Computed values

Formula	Symmetry	System	Functional	Electron effective mass m* [m_e]
Cr2GaNaO8	C2/m, #12	+1.2% biaxial strain in the (100) plane	r2SCAN meta-GGA	2.42
O10Pb4Zr3	I4/mmm, #139	-	mBJ	0.49